{"formula": "initially clean MgO(100) in which O is replaced by 2 F, 11.4 per square nanometre", "case": "recoil ejection of Mg from the surface, kick along the outward normal to the Mg atom, which has 5 Mg-F bonds to the surface and lies 0.45 Å below the highest atom, 1.41 nm² cell at 0 K", "xc": "r2SCAN molecular dynamics", "remark": "not checked against measurements", "outward kinetic energy left to the Mg once it has escaped (estimated after a recoil of 15.9 eV) [eV]": 0.41, "outward kinetic energy left to the Mg once it has escaped (estimated after a recoil of 19.8 eV) [eV]": 4.84}